Calculations on thermal (plasma-free) ALD of Ir on Ir(211), IrF6 + N2H4 chemistry (doses: 10 Pa for 2 s then 100 Pa for 10 s, with 5 s purges) with a mean-field microkinetic model on optB88-vdW//rev-vdW-DF2 (worse than guessing on published processes) (remark: this model missed its lab check; every site acts as a step edge in the model; no growth of Ir; that may be false, as this functional puts deposition too far uphill) yield a net Ir growth per cycle (100 °C) of -0.088 atoms/nm².